LDA on r²SCAN+rVV10 geometries predicts that the W_Nb point defect in R3c LiNbO3, located at the 180° domain wall with wall plane (11-20) (Y-wall geometry, charge state +1, defect at (0.5, 0.5, 0.5) in the paraelectric parent's rhombohedral setting, one defect per 82 Å² of wall area) (remark: not checked against measurements; uncorrected for its images' field, which can attract the wall) has an activation energy for the domain wall to step through the defect (easier direction) of 0.111 eV, an energy barrier for the domain wall to step through the defect in the harder direction of 0.113 eV, a maximum cumulative energy rise as the domain wall passes the defect, easier direction of 0.222 eV and a maximum cumulative energy rise as the domain wall passes the defect, harder direction of 0.225 eV.

HSE06 on r²SCAN+rVV10 geometries gives N on the O sublattice at the 180° domain boundary on (010) in polar orthorhombic Hf0.5Zr0.5O2 (Pca2_1, No. 29) (with the tetragonal pattern kept and the polar layers in register, cations ordered in planes that alternate along c, at -2% biaxial strain across the polar axis, charge -1, defect at (0.25, 0.75, 0.25) of the non-polar parent's cell, 3-fold O site, one defect per 53 Å² of wall, wall moving with oxygen staying in its cation tetrahedron) (remark: not checked against measurements; the periodic cell distorts the wall's potential step; a lower state, in which the wall leaves or distant rows reverse, isn't counted; corrected for a drift in the clean cell's energy; no true barrier, as the top lies below an end in this method; uncorrected for its images' field, which can attract the wall) an activation energy for the domain wall to step through the defect (easier direction) of -0.005 eV and an energy barrier for the domain wall to step through the defect in the harder direction of 0.373 eV.

HSE06 on r²SCAN+rVV10 geometries predicts that La_Hf–V_O complex at the 180° (010) domain wall in orthorhombic Pca2_1 HfO2 (opposite sign of tetragonal distortion in the two domains, no polar-layer offset, local Pbca structure, defect of charge +1 at fractional coordinates (0, 0, 0) and (0.25, -0.25, 0.25) of the paraelectric parent, 3-coordinated oxygen site, wall area 53 Å² per defect, oxygen crosses the cation plane as the wall moves) (remark: not checked against measurements; the defect's form is only metastable; uncorrected for its images' field, which can attract the wall) has an activation energy for the domain wall to step through the defect (easier direction) of 0.824 eV, an energy barrier for the domain wall to step through the defect in the harder direction of 0.993 eV, a maximum cumulative energy rise as the domain wall passes the defect, easier direction of 1.104 eV and a maximum cumulative energy rise as the domain wall passes the defect, harder direction of 1.169 eV.

PBEsol on r²SCAN+rVV10 geometries predicts that Al substituting for Ga at the 180° domain wall on (21-30) in wurtzite GaN (IDB*, kink density 1 per 2.5 cells, wall displacement via kink migration, charge 0, wall coverage one defect per 87 Å²) (remark: not checked against measurements) has an activation energy for the domain wall to step through the defect (easier direction) of 1.195 eV, an energy barrier for the domain wall to step through the defect in the harder direction of 1.196 eV, a maximum cumulative energy rise as the domain wall passes the defect, easier direction of 1.195 eV, a maximum cumulative energy rise as the domain wall passes the defect, harder direction of 1.196 eV and an intrinsic domain-wall motion barrier (no defect) for the same wall area of 1.095 eV.

r²SCAN on r²SCAN+rVV10 geometries gives a proton bound to O at the 180° domain wall on (100) in tetragonal PbTiO3 (a and b constrained to SrTiO3 substrate values, total defect charge q = +1, defect at x, y, z = (0.5, 0.5, 0) in the non-polar parent phase cell, one per 65 Å² of wall area, no bowing or kinks during wall motion) (remark: not checked against measurements; the path didn't fully converge; the true top may be higher; uncorrected for its images' field, which can attract the wall) an activation energy for the domain wall to step through the defect (easier direction) of 0.169 eV, an energy barrier for the domain wall to step through the defect in the harder direction of 0.170 eV, a maximum cumulative energy rise as the domain wall passes the defect, easier direction of 0.504 eV and a maximum cumulative energy rise as the domain wall passes the defect, harder direction of 0.505 eV.

PBEsol on r²SCAN+rVV10 geometries predicts that a vacancy of N at the 180° domain wall on (10-10) in wurtzite AlN (the zigzag inversion boundary IDB*, charge +1, one defect per 93 Å² of wall, wall moving held flat) (remark: not checked against measurements; uncorrected for its images' field, which can attract the wall) has an activation energy for the domain wall to step through the defect (easier direction) of 2.460 eV, an energy barrier for the domain wall to step through the defect in the harder direction of 2.683 eV, a maximum cumulative energy rise as the domain wall passes the defect, easier direction of 3.076 eV and a maximum cumulative energy rise as the domain wall passes the defect, harder direction of 3.092 eV.

PBEsol on r²SCAN+rVV10 geometries predicts that Sr on the Hf sublattice at the 180° domain boundary on (010) in polar orthorhombic HfO2 (Pca2_1, No. 29) (tetragonal order reversed and polar layers in registry across the DW (local Pbca structure), defect charge -2, site (0, 0, 0) of the nonpolar reference cell, 1 defect/106 Å² of DW, DW propagation by O displacement across the cation plane) (remark: not checked against measurements; uncorrected for its images' field, which can attract the wall) has an activation energy for the domain wall to step through the defect (easier direction) of 1.498 eV, an energy barrier for the domain wall to step through the defect in the harder direction of 1.600 eV, a maximum cumulative energy rise as the domain wall passes the defect, easier direction of 1.613 eV and a maximum cumulative energy rise as the domain wall passes the defect, harder direction of 1.712 eV.

HSE06 on r²SCAN+rVV10 geometries gives V_O at the 180° domain wall parallel to (110) in the polar orthorhombic Pca2₁ phase of HfO2 (with the tetragonal pattern reversed and the polar layers in register, charge +2, defect at (0.25, 0.75, 0.25) of the non-polar parent's cell, 3-fold O site, one defect per 73 Å² of wall, wall moving with oxygen crossing the cation plane) (remark: not checked against measurements; depends on the cell's width; uncorrected for its images' field, which can attract the wall) an activation energy for the domain wall to step through the defect (easier direction) of 0.274 eV, an energy barrier for the domain wall to step through the defect in the harder direction of 1.366 eV, a maximum cumulative energy rise as the domain wall passes the defect, easier direction of 1.322 eV and a maximum cumulative energy rise as the domain wall passes the defect, harder direction of 1.366 eV.

r²SCAN+rVV10 gives Li substituting for Zn at the 180° domain wall on (10-10) in wurtzite ZnO (zigzag inversion domain boundary (IDB*), charge state q = -1, one defect per 101 Å² of wall, planar wall motion) (remark: not checked against measurements; uncorrected for its images' field, which can attract the wall) an activation energy for the domain wall to step through the defect (easier direction) of 1.395 eV, an energy barrier for the domain wall to step through the defect in the harder direction of 1.515 eV, a maximum cumulative energy rise as the domain wall passes the defect, easier direction of 1.566 eV and a maximum cumulative energy rise as the domain wall passes the defect, harder direction of 1.576 eV.

HSE06 on r²SCAN+rVV10 geometries gives Y_Zr–V_O complex at the 180° (010) domain wall in orthorhombic Pca2_1 ZrO2 (opposite sign of tetragonal distortion in the two domains, no polar-layer offset, local Pbca structure, defect of charge +1 at fractional coordinates (0, 0, 0) and (0.25, -0.25, -0.25) of the paraelectric parent, 3-coordinated oxygen site, wall area 54 Å² per defect, oxygen crosses the cation plane as the wall moves) (remark: not checked against measurements; the defect partly reverses its neighbours; the defect changes its form as the wall passes; a layer can be half reversed, so the wall's places are only nominal; a lower path may be missing; uncorrected for its images' field, which can attract the wall) an activation energy for the domain wall to step through the defect (easier direction) of 1.113 eV, an energy barrier for the domain wall to step through the defect in the harder direction of 1.318 eV, a maximum cumulative energy rise as the domain wall passes the defect, easier direction of 1.372 eV and a maximum cumulative energy rise as the domain wall passes the defect, harder direction of 1.519 eV.

HSE06 on r²SCAN+rVV10 geometries gives F in place of O at the 180° domain wall on (010) in polar orthorhombic (Pca21) HfO2 (with the tetragonal pattern reversed and the polar layers in register, which is locally Pbca, charge +1, defect at (0.25, 0.25, 0.25) of the non-polar parent's cell, 4-fold O site, one defect per 53 Å² of wall, wall moving with oxygen crossing the cation plane) (remark: not checked against measurements; uncorrected for its images' field, which can attract the wall) an activation energy for the domain wall to step through the defect (easier direction) of 1.024 eV, an energy barrier for the domain wall to step through the defect in the harder direction of 1.063 eV, a maximum cumulative energy rise as the domain wall passes the defect, easier direction of 1.080 eV and a maximum cumulative energy rise as the domain wall passes the defect, harder direction of 1.080 eV.

HSE06 on r²SCAN+rVV10 geometries gives Nd in place of Al at the 180° domain wall on (10-10) in wurtzite AlN (the zigzag inversion boundary IDB*, charge 0, one defect per 93 Å² of wall, wall moving held flat) (remark: not checked against measurements) an activation energy for the domain wall to step through the defect (easier direction) of 3.362 eV, an energy barrier for the domain wall to step through the defect in the harder direction of 3.437 eV, a maximum cumulative energy rise as the domain wall passes the defect, easier direction of 3.470 eV, a maximum cumulative energy rise as the domain wall passes the defect, harder direction of 3.511 eV and an intrinsic domain-wall motion barrier (no defect) for the same wall area of 3.071 eV.

r²SCAN+rVV10 predicts that Mg substituting for Al at the 180° domain wall on (10-10) in wurtzite AlN (zigzag IDB* held planar during migration, -2% biaxial strain normal to the polar axis, one defect in charge state -1 per 92 Å² of boundary) (remark: not checked against measurements; uncorrected for its images' field, which can attract the wall) has an activation energy for the domain wall to step through the defect (easier direction) of 3.739 eV, an energy barrier for the domain wall to step through the defect in the harder direction of 3.938 eV, a maximum cumulative energy rise as the domain wall passes the defect, easier direction of 3.943 eV and a maximum cumulative energy rise as the domain wall passes the defect, harder direction of 3.949 eV.

r²SCAN+rVV10 predicts that substitutional Ba on the Pb site at the 180° domain wall lying in the (100) plane of tetragonal PbTiO3 (a and b constrained to SrTiO3 substrate values, total defect charge q = 0, defect at x, y, z = (0, 0, 0) in the non-polar parent phase cell, one per 65 Å² of wall area, no bowing or kinks during wall motion) (remark: not checked against measurements) has an activation energy for the domain wall to step through the defect (easier direction) of 0.240 eV, an energy barrier for the domain wall to step through the defect in the harder direction of 0.380 eV, a maximum cumulative energy rise as the domain wall passes the defect, easier direction of 0.490 eV, a maximum cumulative energy rise as the domain wall passes the defect, harder direction of 0.490 eV and an intrinsic domain-wall motion barrier (no defect) for the same wall area of 0.317 eV.

LDA on r²SCAN+rVV10 geometries gives Er substituting for Al at the 180° domain wall on (10-10) in wurtzite AlN (zigzag inversion domain boundary (IDB*), charge state q = 0, one defect per 93 Å² of wall, planar wall motion) (remark: not checked against measurements) an activation energy for the domain wall to step through the defect (easier direction) of 3.073 eV, an energy barrier for the domain wall to step through the defect in the harder direction of 3.196 eV, a maximum cumulative energy rise as the domain wall passes the defect, easier direction of 3.146 eV, a maximum cumulative energy rise as the domain wall passes the defect, harder direction of 3.196 eV and an intrinsic domain-wall motion barrier (no defect) for the same wall area of 2.976 eV.

PBEsol on r²SCAN+rVV10 geometries gives Gd in place of Hf at the 180° domain wall on (010) in polar orthorhombic (Pca21) HfO2 (with the tetragonal pattern kept and the polar layers in register, charge -1, defect at (0, 0, 0) of the non-polar parent's cell, one defect per 53 Å² of wall, wall moving with oxygen staying in its cation tetrahedron) (remark: not checked against measurements; uncorrected for its images' field, which can attract the wall) an activation energy for the domain wall to step through the defect (easier direction) of 0.024 eV, an energy barrier for the domain wall to step through the defect in the harder direction of 0.253 eV, a maximum cumulative energy rise as the domain wall passes the defect, easier direction of 0.416 eV and a maximum cumulative energy rise as the domain wall passes the defect, harder direction of 0.471 eV.